First-principles data

With a learned potential, on a structure that it relaxed and DFT didn't, we obtain for Y7Rh3 (P63mc) (partner: MgO(001)) a work of adhesion W_ad with MgO(001) from a machine-learning potential (structure relaxed with that potential, not DFT) of 0.61 J/m², a MLIP wetting ratio with MgO(001) (MLIP-relaxed structure, no DFT relaxation) of 0.24 and an interfacial energy with MgO(001) from a machine-learning potential (structure relaxed with the potential, not DFT) of 1.81 J/m².

With a learned potential, on a structure that it relaxed and DFT didn't, we obtain for Fe5Co3 (Im-3m) (partner: MgO(001), face: (1 0 0)) a work of adhesion W_ad with MgO(001) from a machine-learning potential (structure relaxed with that potential, not DFT) of 1.92 J/m² and a MLIP wetting ratio with MgO(001) (MLIP-relaxed structure, no DFT relaxation) of 0.32.